DFT results

DFT-r2SCAN predicts that the neutral point defect V_Nb (site 2 of 4) in Nb4WCr3N4 (space group P4mm) (48-atom supercell, referenced to the pure elements) has a formation enthalpy of 3.47 eV.